MS-PBEl run on NbCo5 (Cmmm), no spin (remark: doubtful: it includes the strain energy of another functional's geometry) finished: energy relative to the ferromagnetically initialized state = 122.4 meV per Co atom
HISS run on CoZr4N5 (I4/m), spins alternating (001) planes (remark: doubtful: it includes the strain energy of another functional's geometry) finished: energy relative to the ferromagnetically initialized state = 39.41 meV per Co atom
r2SCAN meta-GGA run on tetragonal Sc3Co2Ga (P4/mmm), spin polarization neglected (remark: doubtful: it includes the strain energy of another functional's geometry) finished: energy relative to the ferromagnetically initialized state = 212.1 meV per Co atom
r2SCAN meta-GGA run on tetragonal Hf2CoIn (P4/mmm), ferromagnetic (100) sheets with alternating magnetization (remark: doubtful: it includes the strain energy of another functional's geometry) finished: energy relative to the ferromagnetically initialized state = 19.67 meV per Co atom
RPA@PBEsol run on WCo3 (Pm-3n), no spin (remark: doubtful: it includes the strain energy of another functional's geometry) finished: energy relative to the ferromagnetically initialized state = 81.17 meV per Co atom
SCAN+rVV10 run on monoclinic Co8BC3 (C2/m), spin polarization neglected (remark: doubtful: it includes the strain energy of another functional's geometry) finished: energy relative to the ferromagnetically initialized state = 25.24 meV per Co atom
DFT (PBEsol) run on rhombohedral Co3Pd2 (R-3m), spin polarization neglected (remark: doubtful) finished: energy relative to the ferromagnetically initialized state = 325.6 meV per Co atom
RPA@PBEsol run on WCo2Pt (I-4m2), spins alternating (001) planes (remark: doubtful: it includes the strain energy of another functional's geometry) finished: energy relative to the ferromagnetically initialized state = 2.36 meV per Co atom
r²SCAN+SOC run on tetragonal ScCoC (P42/mmc), ferromagnetic (110) sheets with alternating magnetization (remark: doubtful: it includes the strain energy of another functional's geometry) finished: energy relative to the ferromagnetically initialized state = -39.62 meV per Co atom
WC run on cubic Co2AlSi (Fm-3m), ferromagnetic (001) sheets with alternating magnetization (remark: doubtful: it includes the strain energy of another functional's geometry) finished: energy relative to the ferromagnetically initialized state = 25.71 meV per Co atom
RPA@PBEsol run on CoAg (R-3m), no spin (remark: doubtful: it includes the strain energy of another functional's geometry) finished: energy relative to the ferromagnetically initialized state = 379.2 meV per Co atom
RPA@PBEsol run on hexagonal Co3Pd (P-6m2), spin polarization neglected (remark: doubtful: it includes the strain energy of another functional's geometry) finished: energy relative to the ferromagnetically initialized state = 424.8 meV per Co atom